When BaNi2O2 (barium nickel oxide) (I4_1/amd) is calculated with r2SCAN meta-GGA, the calculated density is 5.92 g cm⁻³, the decomposition energy (negative if stable) is 262 meV per atom, the cohesive energy is 4.79 eV per atom and the DOS at E_F is 0.24 per eV per atom.